Calculated properties

Formula & Symmetry & Case & Functional & Remark & Result \\
\hline
clean Ir(111) & - & band of the Ir-H stretch of IrH bonded to 9 Ir (one mode per cell) at the reacting site after the step GeH4 → GeH3* + H*, 1.0 nm² cell & r2SCAN+rVV10 & not checked against measurements; the product may have lower forms & absolute IR intensity A per cell (E-field perpendicular to the surface) 0.6 km/mol \\
clean Al(111) & - & ordered monolayer of the thiol C10H5F17S (R-SH → RS* + ½ H2, R = 1H,1H,2H,2H-perfluorodecyl), 2.9 molecules per nm², 1 per cell & BEEF-vdW on rev-vdW-DF2 geometries & not checked against measurements; a thicker slab binds a little more weakly & grafting energy per molecule from the vapour onto the ungrafted surface (favourable when negative) -1.68 eV \\
AlN (aluminum nitride) & - & S on the N site, net spin 0 μB at charge +1 and 1 μB at charge 0 & HSE06 & - & donor level (0/+) above Ev 5.29 eV; donor ionization energy (0/+) 0.30 eV \\
adsorbate-free NiAl(110) & - & ordered monolayer of the phosphonic acid C6H7O3P (R-PO(OH)2 → RPO3* + H2, R = phenyl), 4.33 molecules per nm², 2 per cell & BEEF-vdW on rev-vdW-DF2 geometries & this kind of calculation missed its lab check; such changes were mostly too negative & work-function modification Δϕ due to the coating -2.05 eV \\
α-phase Al2O3(0001) surface after hydroxylation, with an areal density of bridging OH of 15.3 nm⁻² & - & reaction O-H* + O-Co(C5H5)* → (O)2Co* + CpH (later ligand exchange; following O-H* + CoCp2 → O-Co(C5H5)* + CpH; the grafted Co is bonded to one O and two OH of the surface), 1.37 nm² cell & RPBE//r2SCAN+rVV10 & r2SCAN+rVV10 missed its lab check on barriers; a spin crossing wasn't calculated; the reference surface isn't in its lowest form; the surface rearranged as it relaxed & Ea, largest rise from a local minimum to a saddle point 1.60 eV \\
bare hexagonal La2O3(0001) & - & band of the Hf-O stretch of O bonded to Hf and three La (mixed with the La-O stretch of O bonded to Hf and three La; Hf-O stretch of O bonded to Hf and two La; one mode per cell) at the reacting site after the step HfCl4 → HfCl3* + Cl*, 1.2 nm² cell & PBEsol & not checked against measurements; other bonds also changed, which the equation doesn't show; the product may have lower forms; rough, from few k-points & IR band intensity per simulation cell (sum over both field directions parallel to the surface) 690 km/mol \\
non-crystalline Ga-Zn oxide of metal composition Ga:Zn = 2:1 & - & O atom (bonded to 3 Ga; 2.87 Å from the defect) at an O vacancy holding two H (charge 0; as two H on metals; the missing O was bonded to 2 Ga and 1 Zn; nearest metals Ga at 2.0 Å, Zn at 2.0 Å, Ga at 2.3 Å, Ga at 3.2 Å and Ga at 3.2 Å) & HSE06 on r2SCAN geometries & such values missed their lab check; a learned potential made the glass & ¹⁷O quadrupolar coupling constant C_Q 2.47 MHz \\
an O vacancy in amorphous Ga-Zn oxide (Ga:Zn = 5:1) & - & mean over 20 sites with 3 Ga around the O site & HSE06 & a learned potential made the glass; not checked against measurements; the RPA puts such levels lower in energy & transition level (0/2+) below Ec 0.40 eV \\
extra O atom at an interstitial site near the amorphous HfO2/amorphous Al2O3 interface & - & 0.9 Å into the amorphous Al2O3 from interface 2, bonded to 2 O at charge +2, bonded to 2 Al + 2 Hf at charge -2 & r2SCAN & one site in one model; a metastable level in HSE06; the glass itself may hold the carrier; includes a wider rearrangement of the stack; the defect moves or rebonds away from this site; not converged with the cell's size; the same calculation in HSE06 missed its lab check & (0/-1) charge transition level above the VBM of amorphous HfO2 0.90 eV; (-1/-2) charge transition level above the VBM of amorphous HfO2 0.78 eV \\
β-Si3N4 (10-10) surface without adsorbates & - & O atom (bonded to O, and to Si of the surface; one of 2 alike) of intact adsorbed O3, coverage 0.76 per nm² & r2SCAN ΔSCF on r2SCAN+rVV10 geometries & not checked against measurements; a bond of the surface opens; less sure, as electrons probably drifted into a level that the hole pulls down & O 1s core-level shift with respect to O bound to another O in gaseous O3 -3.47 eV; O 1s final-state shift with respect to O bound to O in gas-phase O3 -2.34 eV \\
hydroxylated monoclinic HfO2(-111) slab carrying 2.3 bridging and 2.3 terminal OH groups per square nanometer & - & band of the Al-O stretch of O bonded to Al and two Hf (mixed with the skeletal bend at Hf bonded to six O; one mode per cell) at the reacting site after the step O-H* + AlEt3 → O-AlEt2* + C2H6, 1.3 nm² cell & PBEsol & not checked against measurements; the product may have lower forms & absolute IR intensity A per cell (E-field perpendicular to the surface) 96 km/mol \\
the reaction Co(CO)4* → Co(CO)3* + CO* on Co/Si-terminated CoSi(100) precovered with 13.7 Si per nm² & - & 1.17 nm² cell & rev-vdW-DF2 & this method missed its lab check on clean surfaces' barriers; the saddle has no imaginary mode on a rigid slab; the surface itself rearranges & transition-state energy relative to the gas-phase reactant -2.10 eV \\
α-quartz silicon dioxide & No. 154 & B on the Si site paired with P on the Si site, net spin 1 μB at charge -1 and 0 μB at charge -2, in a metastable form at charge -1 & DD-r2SCAN + one-dimensional multiphonon theory with HSE06 coupling & one charge is never the lowest (negative U); the pair isn't bound at some charges; one vibration describes it poorly; the repulsion is overstated; such values missed their lab check badly, and real capture can be far faster & σn (direct multiphonon, 300 K, q = -1) 5e-19 cm² \\
individual Nb atom on a free-standing 1H-MoSe2 monolayer in which O occupies one Se site of the upper Se plane & - & - & RPBE on r2SCAN+rVV10 geometries & not checked against measurements; a trap on the path costs more to leave; from below, a trap on the path costs more to leave; the highest hop lies on one face, not in the crossing; assumes that the spin changes freely & Eb(top→bottom) through the sheet, referenced to the landing site 0.85 eV; activation energy for passing through the sheet from below, starting from the landing site 0.28 eV \\
amorphous In-Ga-Zn oxide (In:Ga:Zn = 4:1:1) & - & In atom (bonded to 6 O; 2.59 Å from the defect) at interstitial H (charge -1; as a hydroxyl; nearest metals In at 2.6 Å, In at 2.6 Å, In at 2.7 Å, Ga at 3.1 Å and In at 3.1 Å) & LAK on r2SCAN geometries & such values missed their lab check, which had only other elements; a learned potential made the glass; metals trap two of the electrons, and in HSE06 such forms are almost never as stable as charge +1; includes a lasting rearrangement of the glass & quadrupole coupling constant C_Q of ¹¹⁵In -207 MHz \\
amorphous InGaZnO4 (cooled at 3 K/ps) & - & O atom (bonded to 2 In, 1 Ga and 1 Zn; 3.40 Å from the defect) at interstitial H (charge +1; as a hydroxyl; nearest metals Zn at 2.3 Å, Zn at 2.4 Å, Zn at 2.5 Å, Ga at 2.6 Å and In at 2.9 Å) & LAK on r2SCAN geometries & such values missed their lab check; a learned potential made the glass; includes a lasting rearrangement of the glass & ¹⁷O quadrupolar coupling constant C_Q 1.78 MHz \\
splitting of surface-bound MoO2Br2 into adsorbed MoOBr2 and one oxygen adatom on the silicon-terminated (112) face of tetragonal MoSi2 precovered with 8.1 chlorine atoms per square nanometer & - & 1.24 nm² cell & RPBE//rev-vdW-DF2 & the surface itself rearranges; an adsorbed state may be short-lived; the layer has a lower arrangement that the search missed; the layer rearranges into a higher form than its reference, and a lower one may exist; may include a further rebuilding of the surface; the reactant is unbound in this method, so this means little & forward activation barrier from the adsorbed reactant 1.61 eV \\
gaseous Zn(GeH3)Cl & - & name: chloro(germyl)zinc & G0W0@ωB97X-D3(BJ)//ωB97X-D3(BJ) & not checked against measurements & vertical ionization energy from occupied level 8 (counted from the HOMO, degenerate levels as one) 24.3 eV \\
bixbyite yttria & - & diffusion of the Zn_Y-V_Y complex, path: the lowest for long-range travel, charge -4 & PBEsol & the pair may not be bound; a rival form or path lies close; not checked against measurements & migration volume ΔVm = ∂Em/∂P -7.3 Å3; minimum ∂Em/∂ε_biax over orientations, (001) plane, tensile strain positive -27 meV/%; dE_m/dε for in-plane biaxial strain, (001) plane (ε > 0 in tension, max. over orientations) 223 meV/%; smallest signed change in migration barrier per unit tensile strain over all orientations, uniaxial stress along [110] -54 meV/%; max. dE_m/dε over orientations (uniaxial stress ∥ [110], tensile ε > 0) 122 meV/% \\
bare GeO2(110) in the rutile structure & - & ordered monolayer of the phosphonic acid C10H6F17O3P (R-PO(OH)2 → RPO3H* + H*, R = 1H,1H,2H,2H-perfluorodecyl, H* on a surface anion), 2.8 molecules per nm², 1 per cell & r2SCAN+rVV10 on rev-vdW-DF2 geometries & not checked against measurements; sensitive to the slab's thickness & grafting energy per molecule from the vapour onto the ungrafted surface (favourable when negative) -4.20 eV \\
pristine TiN (100) facet & - & N atom (bonded to 2 C and Hf) of intact adsorbed Hf(NEtMe)4, coverage 0.56 per nm² & RPBE ΔSCF on r2SCAN+rVV10 geometries & not checked against measurements; the hole is probably overscreened in this small cell; a charge-transfer final state, so the main line may lie higher & core-level N 1s binding-energy shift (relative to N bonded to 2 C and Hf in gaseous Hf(NEtMe)4, after adding the adsorbate-free surface's work function) -1.41 eV \\
non-crystalline Ga-Zn oxide of metal composition Ga:Zn = 1:1 & - & O atom (bonded to 2 Ga and 2 Zn; 2.71 Å from the defect) at an O vacancy holding one H (charge -1; as H on metal; the missing O was bonded to 2 Ga and 1 Zn; nearest metals Zn at 1.7 Å, Ga at 1.7 Å, Ga at 2.1 Å, Zn at 3.4 Å and Ga at 3.5 Å) & r2SCAN & not checked against measurements; a learned potential made the glass; metals trap two of the electrons; without the cell's charged background, about 0.2 eV higher per unit of positive charge; with the core hole its sign may differ & initial-state O 1s core-level binding energy shift relative to the O average in the defect-free film 0.44 eV; O 1s BE shift (initial state only, same atom, defective minus pristine) -0.17 eV \\
near-interface Ga dangling bond with three N back-bonds at SiO2 on both polar faces of GaN & - & 0.7 Å into the GaN from interface 1, the Ga face, (0001), of GaN against SiO2, total charge 0, reaction: among the atoms of Ga-H + NH3, a step that breaks Ga-H and N-H and forms Ga-N and H-H & HSE06 & one path at one site in one model; a more direct path may be much lower; not checked against measurements & forward reaction barrier 1.63 eV; activation energy of the reverse reaction 0.36 eV \\
amorphous In-Ga oxide (In:Ga = 2:1) & - & In atom (bonded to 6 O; 2.78 Å from the defect) at interstitial H (charge +1; as a hydroxyl; nearest metals Ga at 2.4 Å, Ga at 2.4 Å, Ga at 2.4 Å, In at 2.8 Å and In at 2.9 Å) & LAK on r2SCAN geometries & such values missed their lab check, which had only other elements; a learned potential made the glass & quadrupole coupling constant C_Q of ¹¹⁵In -175 MHz \\
non-crystalline In-Ga oxide of metal composition In:Ga = 1:5 & - & O atom (bonded to 3 Ga at 1.88 to 1.98 Å), defect-free, quenched sample 7 & HSE06 on r2SCAN geometries & such values missed their lab check; a learned potential made the glass & ¹⁷O quadrupolar coupling constant C_Q 4.19 MHz \\
HfO2/Si(001) & - & Si dangling bond (backed by three Si) with added O (charge -1; 0.1 Å into the amorphous HfO2 from the interface; nearest its centre are O at 0.8 Å, Si at 0.8 Å and Si at 2.5 Å) in a stack & PBEsol on HSE06 geometries & atoms' shifts narrowly missed their lab check; one small model of the interface & defect-induced O 1s core-level binding energy shift (initial-state approximation, single atom at 3.2 Å from the defect centre, lower-valued of 2 groups there) -0.38 eV; initial-state contribution to the defect-induced O 1s binding-energy shift ΔEB of an individual atom 3.2 Å from the defect center (algebraically higher of 2 distinct shifts at that distance) -0.30 eV; defect-induced initial-state Si 2p core-level shift for one atom 3.7 Å from the defect center -0.10 eV; defect-induced initial-state O 1s core-level shift for one atom 3.9 Å from the defect center -0.07 eV; defect-induced initial-state O 1s core-level shift for one atom 4.0 Å from the defect center -0.13 eV; defect-induced initial-state Hf 4f core-level shift for one atom 4.0 Å from the defect center -0.20 eV \\
ordered Hf0.5Zr0.5O2 & No. 2 & K interstitial, an ordered alloy & HSE06 & a lower state may be missing; the carriers may be the host's own; this method missed its lab check on levels & E_ZPL (hole capture, initial charge 0) 4.83 eV; reorganisation energy λ for hole capture by a centre of charge 0 0.76 eV; vertical emission energy for radiative hole capture by the 0 state 4.07 eV; PL FWHM (300 K, hole capture, initial charge 0) 0.58 eV \\
4H-silicon carbide & - & Ge on the Si site paired with a missing C atom, on the hexagonal site of Si and the quasi-cubic site of C, net spin 0 μB at charge 0 and 1 μB at charge -1, in a metastable form at charge -1 & r2SCAN + one-dimensional multiphonon theory with HSE06 coupling & such values missed their lab check badly, and real capture can be far faster & σn (direct multiphonon, 300 K, q = 0) 2.9e-16 cm² \\
polar orthorhombic (Pca21) Hf0.5Zr0.5O2 with Zn on 3.12% of the cation sites and W on 3.12% of the cation sites & - & stress-free, one quasi-random Hf15Zr15ZnWO64 cell, uniform polarization reversal with the polar and spacer layers swapping roles & r2SCAN+rVV10 & not checked against measurements; another path to the same state is lower & polarization switching barrier 77.8 meV per formula unit \\
single Cl atom adsorbed on free-standing monolayer 2H-WSe2 under −2% biaxial strain & - & - & r2SCAN+rVV10 with spin–orbit coupling & such values missed their lab check & donor level (0/+) above Ev -0.61 eV; donor ionization energy (0/+) 2.03 eV; (+1/0) charge transition level relative to the vacuum level -5.64 eV; acceptor ionization energy (−/0) 0.33 eV; acceptor level (−/0) below Ec 1.09 eV; (0/-1) charge transition level relative to the vacuum level -4.70 eV \\
ordered Mg0.25Zn0.75Se & No. 215 & S on the Se site, an ordered alloy & r2SCAN with HSE06 band edges & - & only stable charge state 0.00 e \\
a-InGaZnO (In:Ga:Zn = 2:3:1) & - & In atom (bonded to 5 O; 3.10 Å from the defect) at an O vacancy holding one H (charge -1; as H on metal; the missing O was bonded to 1 In, 1 Ga and 1 Zn; nearest metals In at 1.8 Å, Zn at 2.1 Å, Ga at 2.3 Å, In at 3.2 Å and In at 3.3 Å) & LAK on r2SCAN geometries & such values missed their lab check, which had only other elements; a learned potential made the glass; it may ionize in a larger cell; metals trap two of the electrons, and in HSE06 such forms are almost never as stable as charge +1; includes a lasting rearrangement of the glass; the sign means little, as η is near 1 & quadrupole coupling constant C_Q of ¹¹⁵In -159 MHz \\